Computed values

Crystal; Space group; Method; Result; experimental value
BaIrO3 (barium iridium oxide); P6_3mc; r2SCAN meta-GGA; "rigidity modulus 14.2 GPa; Young's modulus 39.8 GPa; transverse contraction ratio 0.40; density 8.51 g/cm^3; B 67.8 GPa; universal anisotropy 70"; BaIrO3 (9R, C2/m): density 8.84 g/cm³ (crystallographic density)
LiBaAgAs2 (lithium barium silver arsenide); I-4m2; r2SCAN meta-GGA; "shortest As–As bond length 2.55 Å; shortest Ag–As bond length 2.70 Å; shortest Li–As bond length 2.70 Å; shortest Ba–As bond length 3.48 Å"; -